Task: estimate the DFT-r2SCAN result for InGaAl3As5 in Imm2.
Answer: calculated smallest direct gap 1.427 eV

Q: What does PET-OMat-S (machine-learned potential) give for Ti3NiRh2 in P4/mmm?
A: The shear modulus (Hill average) is 44.19 GPa, the Young's modulus (Hill average) is 122.2 GPa, the elastic constant C11 is 234.9 GPa, the elastic constant C12 is 132.6 GPa, the elastic constant C13 is 156.2 GPa and the elastic constant C33 is 209.2 GPa.

Q: What does optB86b-vdW give for Sr2Ca4TeSe5 in C2/m (remark: doubtful: it includes the strain energy of another functional's geometry)?
A: The energy of mixing from SrCa2Te3 and SrCa2Se3 in the P-3m1 structure is 10.40 meV/atom.

Task: estimate the DFT-r2SCAN result for HfW2Si2C5 in R3m.
Answer: density 8.841 g/cm³, mean distance to the nearest neighbour 1.960 Å, lattice constant a 3.198 Å, lattice constant c 42.13 Å and mean distance from the W site to its 4 nearest neighbours 2.049 Å

Task: estimate the DFT-PBEsol result for Mg3Hg3S4Te2 in P3m1.
Answer: volume 27.2 Å³ per atom

Task: estimate the DFT (LDA) result for CsZnP in P6_3/mmc.
Answer: shear modulus (Hill average) 28.39 GPa, Young's modulus (Hill average) 69.94 GPa, elastic constant C11 108.6 GPa, elastic constant C12 33.23 GPa and elastic constant C13 12.49 GPa

Q: What does AM05 give for ZrAuZn4 in P6/mmm?
A: The formation energy is -0.27 eV per atom.

Q: What does HISS give for Mg2BiSbO6 in R-3?
A: The calculated smallest direct gap is 4.646 eV.